| Formula | Symmetry | System | Theory | Remark | Result |
|---|---|---|---|---|---|
| SrInBi$_2$ | P4/mmm | - | r2SCAN+D4 | - | density of states within about 0.4 eV of the Fermi energy 0.448 states/eV per atom |
| Al3N2As | P3m1 | - | LDA | - | density of states within about 0.4 eV of the Fermi energy 0.124 states/eV per atom |
| HfCoAs | Pnma | neutral hydrogen interstitial (H$_{i}$), 24-atom cell | BEEF-vdW | - | density of states within about 0.4 eV of the Fermi energy 0.486 states/eV per atom |
| Ag$_2$CuSiS$_4$ | I$\bar{4}$ | - | r2SCAN+rVV10 | doubtful: the average over energy may be far from the value at the Fermi level itself, and can even change the other way | density of states within about 0.4 eV of the Fermi energy 0.564 states/eV per atom |
| Hf$_4$Zr$_3$C$_7$ | Cm | boron on the carbon site (BC) (site 4 of 7), 1 in 21 | r2SCAN+D3(BJ) | - | density of states within about 0.4 eV of the Fermi energy 0.153 states/eV per atom |
| MgPtIn | F$\bar{4}$3m | - | r2SCAN+D3(BJ)-ATM | - | density of states within about 0.4 eV of the Fermi energy 0.410 states/eV per atom |
| CeSeCl | P4/nmm | - | GAM | - | density of states within about 0.4 eV of the Fermi energy 2.274 states/eV per atom; spin polarisation near the Fermi level 99.34 %; highest spin moment of any atom 1.073 Bohr magnetons |
| CaPtGa | P-6m2 | neutral Pt vacancy, 36-atom cell | r2SCAN | - | density of states within about 0.4 eV of the Fermi energy 0.535 states/eV per atom |